Formula & Symmetry & Functional & Result \\
\hline
tetragonal HfTe & I4$_{1}$md & r2SCAN meta-GGA & solar energy absorption of an opaque layer 51 %; visible transmittance T$_{vis}$ at a film thickness of 10 nm 29 %; energy width ΔE of the hyperbolic window 0.00 eV; average interband dielectric loss factor ε″ over the 800–2500 nm band 25 \\
tetragonal Pb$_{3}$SnSe$_{4}$ & P4/mmm & r2SCAN+rVV10 & solar energy absorption of an opaque layer 49 %; visible transmittance T$_{vis}$ at a film thickness of 10 nm 15 %; energy width ΔE of the hyperbolic window 0.00 eV; average interband dielectric loss factor ε″ over the 800–2500 nm band 5.8 \\
monoclinic CoTaTe$_{2}$ & P2$_{1}$/c & r2SCAN+rVV10 & solar energy absorption of an opaque layer 56 %; visible transmittance T$_{vis}$ at a film thickness of 10 nm 32 %; energy width ΔE of the hyperbolic window 0.00 eV; average interband dielectric loss factor ε″ over the 800–2500 nm band 19 \\
ZrPdSi & Pnma & r2SCAN meta-GGA & solar energy absorption of an opaque layer 46 %; visible transmittance T$_{vis}$ at a film thickness of 10 nm 23 %; energy width ΔE of the hyperbolic window 0.00 eV; average interband dielectric loss factor ε″ over the 800–2500 nm band 32 \\
monoclinic MoTe$_{2}$ (molybdenum ditelluride) & C2/m & r2SCAN+rVV10 & solar energy absorption of an opaque layer 59 %; visible transmittance T$_{vis}$ at a film thickness of 10 nm 30 %; energy width ΔE of the hyperbolic window 0.00 eV; average interband dielectric loss factor ε″ over the 800–2500 nm band 10 \\
Ru2HfSn & P4/mmm & r2SCAN meta-GGA & solar energy absorption of an opaque layer 52 %; visible transmittance T$_{vis}$ at a film thickness of 10 nm 25 %; energy width ΔE of the hyperbolic window 0.00 eV; average interband dielectric loss factor ε″ over the 800–2500 nm band 26 \\
monoclinic AgZn$_{2}$GaSe$_{4}$ & Pm & r2SCAN meta-GGA & solar energy absorption of an opaque layer 77 %; visible transmittance T$_{vis}$ at a film thickness of 10 nm 77 %; energy width ΔE of the hyperbolic window 0.00 eV; average interband dielectric loss factor ε″ over the 800–2500 nm band 0.74 \\
BaFe2P2 & I4/mmm & r2SCAN meta-GGA & solar energy absorption of an opaque layer 56 %; visible transmittance T$_{vis}$ at a film thickness of 10 nm 26 %; average interband dielectric loss factor ε″ over the 800–2500 nm band 12 \\